Computed values

Formula, System, Functional, Remark, Intrinsic-atomic-orbital (IAO) charge of Sb (ground state) [e]
Al2O3/GaSb(001) stack (Ga-terminated substrate), Sb atom (bonded to 4 Ga at 2.65 to 2.70 Å; 2.0 Å into the GaSb from the interface) in a stack, hybrid DFT (HSE06), one small model of the interface, 0.18